{"compound": "Hf3ZrC4", "space_group": "P4/mmm", "system": "Nb substituting for Hf (site 1 of 2), 1 in 12", "method": "r2SCAN", "cell length a [Å]": 3.286, "cell parameter along the c axis [Å]": 9.292, "average bond length at the dopant site (6 nearest neighbors) [Å]": 2.286, "atomic volume change ΔΩ/Ω_0 [%]": -0.734}
{"compound": "NaAgC2", "space_group": "P4/mmm, no. 123", "system": "(110) face, 13.1 Å film", "method": "PBEsol+D3", "IP [eV]": 5.4}
{"compound": "U2Co2Al", "space_group": "P4/mbm, no. 127", "system": "point defect Fe_Co, 1 in 12", "method": "r²SCAN+rVV10", "ΔE_sub [eV]": 0.3}
{"compound": "NiAuAgIn2", "space_group": "P3m1, no. 156", "method": "PBEsol", "density of states within about 0.4 eV of the Fermi energy [states/eV per atom]": 0.476}
{"compound": "PtPdIn", "space_group": "C2/m, no. 12", "system": "point defect V_Pt (q = 0) (next to 4 In, 6 Pd and 2 Pt), 36-atom cell, from the pure elements", "method": "PET-OMAD-S (machine-learned potential)", "energy of formation [eV]": 0.9}
{"compound": "K2MnI5Cl", "space_group": "I4mm, no. 107", "method": "PBEsol", "remark": "doubtful: the cell and its end members may not have kept one structure", "E_mix (ref. K2MnCl6 and K2MnI6, both Fm-3m) [meV atom⁻¹]": 7.606}
{"compound": "ScIn2GaN4", "space_group": "Cm, no. 8", "system": "(010) face, 8.0 Å film", "method": "HSE06", "remark": "doubtful: the k-mesh, or the interpolation on it, may be too coarse", "IP [eV]": 4.6}
{"compound": "TaNb2Ru3GeSi2", "space_group": "Amm2, no. 38", "method": "PBEsol", "density of states within about 0.4 eV of the Fermi energy [states/eV per atom]": 0.671, "max. Γ phonon freq. (computed cell) [cm^-1]": 407.6}
{"compound": "NaLiZnSe2", "space_group": "C2/m, no. 12", "system": "(110) face, 15.2 Å film", "method": "PBEsol", "IP [eV]": 5.1}
{"compound": "Hf2Ni", "space_group": "I4/mcm, no. 140", "system": "(100) face, 9.5 Å film", "method": "HSE06", "density of states within about 0.2 eV of the Fermi energy [states/eV per atom]": 1.046}
{"compound": "CdZnSi2P4", "space_group": "I-4, no. 82", "system": "point defect Au_Cd, 1 in 5", "method": "r2SCAN", "cell length a [Å]": 5.526, "cell parameter along the c axis [Å]": 10.43, "average bond length at the dopant site (4 nearest neighbors) [Å]": 2.427, "atomic volume change ΔΩ/Ω_0 [%]": -0.774}
{"compound": "TaPd12Sn3", "space_group": "P4/mmm", "system": "Ga substituting for Sn (site 2 of 2), 1 in 6", "method": "PBEsol", "ΔE_sub [eV]": -0.1}
{"compound": "ZrV2O7", "space_group": "Pa-3", "system": "Pt substituting for Zr, 1 in 4", "method": "PBEsol", "ΔE_sub [eV]": 9.6}
{"compound": "Au2Ga2Sb", "space_group": "P63/mmc, no. 194", "system": "(0001) face, 19.2 Å film", "method": "HSE06", "remark": "doubtful", "density of states within about 0.2 eV of the Fermi energy [states/eV per atom]": 0.229}
{"compound": "tetragonal CsO2", "space_group": "I4/mmm", "system": "neutral N interstitial, 24-atom cell", "method": "r2SCAN", "largest displacement of a host atom [Å]": 1.442}
{"compound": "FeGeOSe", "space_group": "Pca21", "system": "sheet, 1 layer", "method": "rVV10", "remark": "not the ground state", "work function φ [eV]": 4.4}